Calculated properties

Calculations on H interstitial in amorphous In$_2$O$_3$ (independent structural model 1 with 180 atoms) with r2SCAN (remark: a learned potential made the glass; not checked against measurements; the RPA puts such levels lower in energy; the trap may ionise in a larger cell) yield an energy of the conduction band minimum relative to the (+1/-1) transition level, between each charge state's most favourable site of -1.18 eV. Calculations on interstitial Mg in zinc-blende GeSi (F-43m) with DD-RSH-CAM (remark: a lower state may be missing; a less sure level; may be too deep; this method missed its lab check) yield a transition level ε(2+/+) measured from the VBM of 0.65 eV and a transition level ε(2+/+) measured down from the CBM of 0.36 eV. Calculations on an O atom (neighbours Zn at 1.91 Å (which has 4 O), Zn at 1.92 Å (3 O), Zn at 2.12 Å (5 O), Zn at 2.15 Å (5 O); 3.43 Å from the defect) at an O vacancy (charge +1; the missing O was bonded to 1 In and 3 Zn; nearest metals Zn at 1.9 Å, Zn at 2.0 Å, Zn at 2.4 Å, In at 2.6 Å and Zn at 3.1 Å) in amorphous ternary oxide containing indium and zinc in a mole ratio of 1 to 3 with r2SCAN (remark: a learned potential made the glass; it may ionize in a larger cell; this form is never the stable one in HSE06) yield a s contribution to the local spin moment in the PAW sphere of 0.002 electrons and a p component of the local spin magnetization in the PAW sphere of 0.030 electrons. With HSE06+rVV10 on r2SCAN+rVV10 geometries, we obtain for single iron adatom on suspended monolayer WS$_2$ (1H polytype) without defects (remark: not checked against measurements) a barrier to cross the sheet from its landing position of 2.62 eV.